DFT results

compound; symmetry; theory; result
YRuH3; Cmcm; r²SCAN; E_form -0.55 eV atom⁻¹
Al₃AuLi₂; No. 156; GGA-PBEsol; calculated VBM–CBM gap 0.00 eV